| crystal | space group | system | functional | remark | result |
|---|---|---|---|---|---|
| Al1 Au6 La2 | P-3m1 | - | MACE-MPA-0 (machine-learned potential) | - | G_VRH 14.80 GPa; modulus of elasticity (Hill average) 41.86 GPa; elastic stiffness coefficient c11 99.93 GPa; elastic stiffness coefficient c12 63.14 GPa; elastic stiffness coefficient c13 74.15 GPa; elastic stiffness coefficient c33 112.3 GPa |
| Co3Pt4Cu5 | P3m1 | +1.5% uniaxial strain along [11-20] | AM05 | - | net magnetic moment μ 0.5 Bohr magnetons per atom |
| S1 Se2 Sn3 Te3 | P3m1 | - | rev-vdW-DF2 | - | formation energy -0.2 eV atom⁻¹ |
| Mg1 Pb3 Sn2 Te6 | P3m1 | - | DFT (PBEsol) | doubtful | effective mass of electrons 0.17 m₀ |
| C3H9ClSn | P21/m | - | DFT-LDA | - | effective mass of electrons 0.66 m₀ |
| In2SeS | P-6m2 | +1% biaxial strain in the (0001) plane | r2SCAN+D3(BJ) | - | theoretical Eg^dir 0.815 eV |
| LiLa2NbO6 | P21/c | -0.5% uniaxial strain along [001] | DFT (PBEsol) | - | cell volume per atom 13 A^3/atom |
| Cd1 Pb3 Se4 | I-42m | - | DFT (r2SCAN) | without LO-TO splitting | highest Γ-point phonon frequency 157 1/cm |
| Fe1 Si2 Ti2 | C2/m | - | mBEEF | - | R(589 nm) 52.30 %; refractive index n (λ = 589 nm) 3.384; imaginary part of the refractive index at 589 nm 3.026; refractive index n (λ = 193 nm) 2.032; imaginary part of the refractive index at 193 nm 2.046 |
| La4 N4 Ni1 Pd1 | Cmmm | (001) plane strained biaxially by +1.2% | PBEsol+DMFT | - | max. long-lived d moment (PM state) 0.004 μ_B; maximum instantaneous local moment of a d shell 0.776 μ_B; mass enhancement factor 1.010 |
| Al1 Au1 Se2 | I-42d | - | DFT (r2SCAN) | - | hole effective mass (harmonic mean over directions) 0.272 m₀ |
| Gd1 O4 W1 | Cmmm | - | DFT (r2SCAN) | - | net magnetic moment μ 1.2 Bohr magnetons per atom |
| phosphorus trifluoride | Ama2 | (100)-plane biaxial strain: +1.5%, cell clamped out of plane | rev-vdW-DF2 | - | effective mass of electrons 2.09 m₀ |
| VCr5Sn2 | P-4m2 | on the lattice of VMo5Sn2 | TM | doubtful | theoretical VBM–CBM gap 0.0 eV |
| Al1 Fe2 In1 Rh2 Ti2 | P-4m2 | - | DFT (r2SCAN) | - | elastic stiffness coefficient c44 122.4 GPa; ν_VRH 0.259; isotropic aggregate VP 6.537 km/s; polycrystalline transverse sound velocity 3.728 km/s; elastic Debye temperature θD 514.4 K |
| YHCl2 | P63/mmc | +0.5% uniaxial strain along [1-100] | GLLB-SC | - | effective mass of electrons 1.47 m₀ |